Computed values

According to PBEsol (partly with r2SCAN force constants) + T-matrix and Boltzmann transport, V_O in rhombohedral indium gallium zinc oxide (ZnInGaO₄) in #160 (ordered model, O site with 3 Ga and 1 Zn neighbors, q = +2, defect density 1e20 cm⁻³, without phonon-carrier scattering, isotropic average) (remark: the same calculation in r2SCAN missed its lab check on dopants that give free carriers; the defect's scattering is probably a little low; the change in the bonds probably reaches beyond the atoms calculated; the real, disordered material conducts heat much less well; probably a little high, from the phonon mesh; a lower structure may have been missed; this charge state may not be the stable one) has an extra thermal resistivity at T = 300 K of 10 m K/kW.